mBEEF gives Ga_Zn (site 3 of 6) in Mg₂Zn₆S₅Se₃ (space group P3m1) (substitution level 1/18) a total magnetic moment per cell of 0.999 μB and a largest atomic spin magnetic moment of 0.317 μB.